First-principles data

1. InClF2 (space group P42/mnm): HSE06 hybrid DFT calculated smallest direct gap 4.52 eV, calculated band gap in the presence of spin-orbit coupling 4.29 eV
2. Sc₆Ir₅Ag (space group Immm): r2SCAN meta-GGA PDOS(EF) of scandium 3d orbitals per eV per atom of Sc 0.31, PDOS(EF) of iridium 5d orbitals per eV per atom of Ir 0.21, PDOS(EF) of silver 4d orbitals per eV per atom of Ag 0.11
3. SrY₂Mg₉ (space group R-3m): r2SCAN meta-GGA logarithmic volume derivative of the magnetic moment 0.38, bulk modulus under hydrostatic loading 37.8 GPa
4. K3PaTe4 (space group Cmmm): r²SCAN+rVV10 hole effective mass along c 1.2 m_e, mh* along a 1.3 m_e, hole mass along the b-axis 2.2 m_e
5. BaMnV2O8 (space group C2/m): HSE06 hybrid DFT max. abs. magnetic moment per Mn atom (within atomic spheres) 2.57 μ_B
6. K₂Na₃SiP₃ (space group Pnma): r²SCAN+rVV10 mh* along a 2.7 m_e, hole effective mass along c 6.3 m_e, hole mass along the b-axis 16 m_e
7. BaAl₂GeSi (space group P3m1): HSE06 hybrid DFT calculated VBM–CBM gap 0.00 eV
8. Cs2RbZrOF5 (space group I4mm): r²SCAN shifted to the HSE06 gap lowest photon energy with direct absorption coefficient α_dir ≥ 1 μm⁻¹ 6.65 eV, calculated absorption onset energy minus bandgap 0.25 eV, lowest photon energy with direct absorption coefficient α_dir ≥ 10 μm⁻¹ 7.50 eV, α_direct at λ = 589 nm 0.00 per μm, ideal solar cell efficiency for a 0.5 μm thick absorber with direct absorption only 0.0 %
9. LaMgPd4Al2 (space group R-3m): r2SCAN meta-GGA g(EF) 0.44 per eV per atom
10. Li3YI6 (space group C2): r²SCAN shifted to the HSE06 gap + SOC refractive index at 589 nm approximately along c* 2.10, refractive index at 589 nm in a direction 5° from the a axis 2.11, b-axis refractive index at 589 nm 2.11
11. Sc₅O (space group C2/c): r2SCAN meta-GGA formation enthalpy -0.98 eV atom⁻¹
12. TaRuRhGe (space group I-4m2): r2SCAN meta-GGA (remark: metallic, and in good metals electrons carry most of the heat) K/μ 3.80, longitudinal speed of sound 5.15 km s⁻¹, vt 2.27 km s⁻¹, average sound velocity 2.56 km s⁻¹, ΘD 312 K, minimum phonon thermal conductivity 0.90 W/m·K
13. VFeZn (space group I4mm): r2SCAN meta-GGA PDOS(EF) of vanadium 3d orbitals per eV per atom of V 0.63, PDOS(EF) of iron 3d orbitals per eV per atom of Fe 1.23, PDOS(EF) of zinc 3d orbitals per eV per atom of Zn 0.019
14. RbICl4 (space group I4/mcm): r²SCAN+rVV10 effective mass of holes in the a–b plane 39 m_e, hole effective mass along c 16 m_e
15. K3RhV2O8 (space group P-3m1): r2SCAN meta-GGA O 2p PDOS per atom integrated over occupied states 4.9, occupied O 2p band center relative to the valence band maximum -3.29 eV
16. ordered BaTe₀.₂S₀.₈ (space group C2/m): r²SCAN + SOC valence-band spin splitting 0.00 meV, VB spin-splitting coefficient α 0.00 eV Å, spin-splitting energy ΔE (CB) 0.00 meV, spin-splitting strength α in the conduction band 0.00 eV Å
17. Sr₂YRh₄Sb₃ (space group P-4m2): r2SCAN meta-GGA (remark: metallic, and in good metals electrons carry most of the heat) K/μ 3.09, longitudinal speed of sound 4.27 km s⁻¹, vt 2.03 km s⁻¹, average sound velocity 2.28 km s⁻¹, ΘD 241 K, minimum phonon thermal conductivity 0.58 W/m·K
18. NiGaSn (space group F-43m), 119Sn Mössbauer spectrum: r2SCAN meta-GGA isomer shift at Sn nuclei (CaSnO₃ or SnO₂ standard) 1.69 mm/s, ΔEQ(Sn) 0.00 mm/s
19. Ba₃In₂Ge₄ (space group C2/m): r2SCAN meta-GGA Vzz at the In nucleus -0.87 ×10²¹ V/m², asymmetry parameter η of the In EFG tensor 0.18, unsigned quadrupole coupling constant (QCC) of In 16.3 MHz, highest nuclear quadrupole resonance frequency of indium 2.70 MHz
20. MoNi₃Pt (space group P-1): r2SCAN meta-GGA mean Mo Bader volume 12.9 Å³, mean Ni Bader volume 10.9 Å³, mean Pt Bader volume 16.7 Å³
21. CsRb₂Bi₂Br₉ (space group P-3m1): r²SCAN+rVV10 shifted to the HSE06 gap lowest photon energy with direct absorption coefficient α_dir ≥ 1 μm⁻¹ 3.16 eV, calculated absorption onset energy minus bandgap 0.06 eV, lowest photon energy with direct absorption coefficient α_dir ≥ 10 μm⁻¹ 3.49 eV, α_direct at λ = 589 nm 0.00 per μm, ideal solar cell efficiency for a 0.5 μm thick absorber with direct absorption only 2.9 %
22. Cu₂Ga (space group P-62m): r2SCAN meta-GGA minimum Cu–Ga interatomic distance 2.45 Å
23. MnFeZn₄ (space group P4/mmm): r2SCAN meta-GGA (remark: metallic, and in good metals electrons carry most of the heat) K/μ 2.55, longitudinal speed of sound 4.43 km s⁻¹, vt 2.25 km s⁻¹, average sound velocity 2.52 km s⁻¹, ΘD 315 K, minimum phonon thermal conductivity 0.87 W/m·K
24. CsGdP₄O₁₂ (space group P2₁/c): r2SCAN meta-GGA mh* along a 12 m_e
25. CaMg₂Ga₂ (space group I4/mmm): r2SCAN meta-GGA (ρλ)_max (worst transport axis) 16.1 ×10⁻¹⁶ Ω m²
26. C₁₂H₁₂N₂O₃S (space group P-1): r²SCAN+rVV10 Vzz at the S nucleus -26.7 ×10²¹ V/m², asymmetry parameter η of the S EFG tensor 0.64, unsigned quadrupole coupling constant (QCC) of S 44.8 MHz, highest nuclear quadrupole resonance frequency of sulfur 23.9 MHz
27. alpha-NaFeO2-type potassium bismuth sulfide: r²SCAN+rVV10 unsigned quadrupole coupling constant (QCC) of Bi 29.0 MHz, highest nuclear quadrupole resonance frequency of bismuth 4.83 MHz, Vzz at the S nucleus -0.97 ×10²¹ V/m², asymmetry parameter η of the S EFG tensor 0.00, unsigned quadrupole coupling constant (QCC) of S 1.62 MHz, highest nuclear quadrupole resonance frequency of sulfur 0.811 MHz
28. SrTiNbIr₂ (space group I-4m2): r2SCAN meta-GGA average interband ε₂ between 800 and 2500 nm 27
29. Pb₄Hf₂Sb₂O₁₃ (space group Imm2): r2SCAN meta-GGA hole effective mass along c 1.1 m_e, hole mass along the b-axis 1.6 m_e, mh* along a 1.6 m_e
30. NaTl2In3Cl6 (space group C2/m): r²SCAN+rVV10 hole mass along the b-axis 0.39 m_e, hole mass along an axis tilted 7° from [10−1] 0.58 m_e, hole mass along an axis tilted 10° from [101] 1.8 m_e
31. CdZrBr₆ (space group P-31c): r²SCAN+rVV10 Vzz at the Br nucleus -14.5 ×10²¹ V/m², asymmetry parameter η of the Br EFG tensor 0.27, unsigned quadrupole coupling constant (QCC) of Br 108 MHz, highest nuclear quadrupole resonance frequency of bromine 54.9 MHz
32. BaTaAsO₆ (space group P312): r2SCAN meta-GGA mean Ba Bader volume 25.7 Å³, mean Ta Bader volume 9.2 Å³, mean As Bader volume 6.0 Å³, mean O Bader volume 15.2 Å³